Simulation summary

[CCSD(T)//ωB97X-D3(BJ)] gas-phase dissociative electron attachment e⁻ + GaMe2(nPr) → GaMe2 + nPr⁻ (remark: not checked against measurements): Eth (thermochemical, 0 K) = 3.16 eV
[B2GP-PLYP-D3(BJ)//ωB97X-D3(BJ)] gas-phase dissociative ionization e⁻ + TaCl3(OEt) → TaCl2(OEt) + Cl⁺ + 2 e⁻ (remark: not checked against measurements): Eth (thermochemical, 0 K) = 17.21 eV
[CCSD(T)//ωB97X-D3(BJ)] Al(CF3)Cl⁻ + Cl dissociation channel of electron attachment to an isolated Al(CF3)Cl2 molecule (remark: not checked against measurements): Eth (thermochemical, 0 K) = 2.52 eV
[PBE0-D3(BJ)//ωB97X-D3(BJ)] the gas-phase dissociative electron attachment e⁻ + H3PO4 → PO(OH)2⁻ + OH, parent molecule: phosphoric acid (remark: not checked against measurements): Eth (thermochemical, 0 K) = 2.76 eV